Computed values

InGa3O6 (R3), +3% biaxial strain in the (0001) plane by GFN1-xTB (tight binding) -> strain-induced change in total energy 15.49 meV per atom, mean in-plane normal stress in the tension-positive convention 7.161 GPa
ordered Sc0.5In0.5N (R-3m, no. 166), (0001) in-plane biaxial strain of -2.4% by PBEsol -> strain-induced change in total energy 20.42 meV per atom, mean in-plane normal stress in the tension-positive convention -11.69 GPa
ordered Mg0.5Zn0.5O (P3m1, no. 156), (0001) in-plane biaxial strain of -3% by SevenNet-l3i5 (machine-learned potential) -> strain-induced change in total energy 14.35 meV per atom, mean in-plane normal stress in the tension-positive convention -6.454 GPa
PtNi3Ge2Si2 (Pm, no. 6), ε_[001] = +1%, uniaxial by MACE-MPA-0 (machine-learned potential) -> strain-induced change in total energy 0.455 meV per atom, uniaxial tensile stress (negative in compression) 1.071 GPa
HgZn3S2Se2 (Cm, no. 8), ε_[100] = +0.75%, uniaxial by PBEsol -> strain-induced change in total energy 0.224 meV per atom, uniaxial tensile stress (negative in compression) 0.628 GPa
magnesium metagermanate (MgGeO3) (R32, no. 155), (0001) in-plane biaxial strain of -2.4% by SevenNet-l3i5 (machine-learned potential) -> strain-induced change in total energy 14.17 meV per atom, mean in-plane normal stress in the tension-positive convention -9.717 GPa
TiVCl6 (P-31m, no. 162), ε_[0001] = -1.6%, uniaxial by PBE+D3(BJ) (remark: doubtful) -> strain-induced change in total energy 1.824 meV per atom
Fe14CoNi (Cmmm, no. 65), (001) in-plane biaxial strain of +2%, no out-of-plane cell relaxation by PBEsol (remark: doubtful) -> strain-induced change in total energy 10.96 meV per atom